Formula  Case  Method  Remark  Average Sc bond length [Å]  Effective coordination number of Sc  Average Ti bond length [Å]  Effective coordination number of Ti  Average Li bond length [Å]  Effective coordination number of Li
16-formula-unit anatase TiO2 cell containing 1 substitutional Sc_Ti and 1 interstitial Li_i  lowest arrangement found, stress-free, space group Pmm2  r2SCAN+rVV10  not checked against measurements  2.056  5.8  1.948  5.9  1.922  4.3